Computed values

TmMn12 in I-4m2
functional: r²SCAN
μ_net without 4f moments: 0.00 μB per formula unit

Sr2Y2Bi2P in I4/mmm
functional: r2SCAN+rVV10
mean energy of the filled phosphorus 3p states measured from the Fermi level: -3.72 eV